Computed values

r²SCAN gives monoclinic Sn<sub>4</sub>Ag<sub>2</sub>In [C2/m, monoclinic] a mean bond length between the In site and its 8 nearest neighbours of 3.024 Å.